First-principles data

| Crystal | Space group | System | Method | Remark | Formation enthalpy [eV] |
|---|---|---|---|---|---|
| Al3As7Ga3In | R3m | neutral In on the Ga site (site 1 of 3), relative to the pure elements, supercell of 42 atoms | HSE06 | doubtful: it includes the strain energy of another functional's geometry | 0.27 |